Calculations on ordered Hf0.5Zr0.5S3 (Pm) with LDA (remark: doubtful: it includes the strain energy of another functional's geometry) yield a ΔHf of -1.41 eV/atom.

Calculations on Cs3SF (Pm-3m) with evGW@r2SCAN yield a theoretical band gap of 4.51 eV.

Calculations on TiHf2S2Se4 (P3m1) (at 0.5 GPa) with r2SCAN+rVV10 yield a theoretical direct band gap of 0.250 eV.

With HSE06+BSE, we obtain for PSF3 (Pmn21) (under an applied pressure of 8 GPa) an Eb (lowest direct exciton) of 2.221 eV, an energy of the first bright exciton of 4.152 eV and a refractive index n at 589 nm with electron-hole interaction of 1.749.